Calculated properties

Mg2HgZnS4 in Cm, +3% biaxial strain in the (010) plane | PBEsol+D3(BJ) | volume 22 Å^3/atom
L10 MnGa, +3% uniaxial strain along [110] | PBEsol (remark: not the ground state) | net spin moment 0.0 μB per atom
NaLiZnO2 in P3m1, #156, -3.6% uniaxial strain along [0001] | HSEsol | theoretical band-gap energy 3.3 eV
manganese disilicide (MnSi2) in P4/mmm, #123 | TM | volume 13 Å^3/atom